When Hg$_{2}$K [Imma] is calculated with r²SCAN, the phonon-limited resistivity at 300 K is 56.5 μΩ cm.
When Sc3ZrH4S2 [P3m1] is calculated with r²SCAN, the phonon-limited resistivity at 300 K is 33.2 μΩ cm.
We ran r²SCAN on AlMgB$_{4}$ [P6/mmm] and found that its phonon-limited resistivity at 300 K is 3.8 μΩ cm.
When Ga$_{3}$Dy [R-3m] is calculated with r²SCAN, the phonon-limited resistivity at 300 K is 32.2 μΩ cm.
We ran r²SCAN on ScNi4As2 [P42/mnm] and found that its phonon-limited resistivity at 300 K is 35.8 μΩ cm.
When SnTi$_{2}$Hf$_{3}$B$_{8}$ [P-6m2] is calculated with PBEsol, the phonon-limited resistivity at 300 K is 10.0 μΩ cm.
We ran r²SCAN on BeTi$_{3}$B$_{5}$ [P-62m] and found that its phonon-limited resistivity at 300 K is 7.9 μΩ cm.
We ran PBEsol on Zr3NbN4 [Pm-3m] and found that its phonon-limited resistivity at 300 K is 20.5 μΩ cm.
We ran r²SCAN on Al$_{6}$Zn$_{2}$Sc$_{3}$Ge [Pmmm] and found that its phonon-limited resistivity at 300 K is 11.3 μΩ cm.
When Zr$_{2}$ScN$_{3}$ [P6$_{3}$mc] is calculated with r²SCAN, the phonon-limited resistivity at 300 K is 30.5 μΩ cm.
We ran r²SCAN on AuCu3-type Ga$_{3}$Lu and found that its phonon-limited resistivity at 300 K is 12.6 μΩ cm. In the lab, it shows a resistivity of 11.2 μΩ cm (AuCu3 type, single crystal, 300 K, four-probe dc).
When CaBaN$_{4}$ [C2/m] is calculated with PBEsol, the phonon-limited resistivity at 300 K is 22.9 μΩ cm.